According to rev-vdW-DF2, the band of the Si-O stretch of OH bonded to Si and Sn (one mode per cell) at the reacting site after the step Sn-O-H* + HfCl4 → Sn-O-HfCl3* + HCl (earlier: SnCl4 binds at O-H and loses Cl as HCl, then H2O replaces the grafted group's Cl with OH, releasing HCl (three times)) on α-cristobalite SiO₂(101) slab bearing 4.9 single silanols (≡Si-OH) per square nanometer of surface (1.6 nm² cell) (remark: not checked against measurements; the product may have lower forms; less sure, as it couples to atoms that were held) has an infrared intensity I⊥ (per cell, field perpendicular to the surface plane) of 14 km/mol.